First-principles data

Experimentally, unstrained NbS2 (2H, P63/mmc) has a band gap of 0 eV (a metal, no gap).
Task: estimate the PBEsol+DMFT result for 2H-NbS2 [P63/mmc] (+6.75% shear strain between [1-100] and [0001]).
Answer: theoretical band gap 0.00 eV

Q: What does HISS give for orthorhombic HfZr$_2$Ru$_3$Fe$_3$Si$_3$ [#44]?
A: The longitudinal speed of sound in a polycrystal is 6.829 km/s, the transverse speed of sound in a polycrystal is 3.953 km/s and the elastic Debye temperature is 547.1 K.